Computed values

[optB88-vdW] O6 Pb2 Sc1 Ta1 (#14), at 6 GPa (remark: doubtful: it includes the strain energy of another functional's geometry): enthalpy difference with respect to the Fm-3m structure = -27.34 meV per atom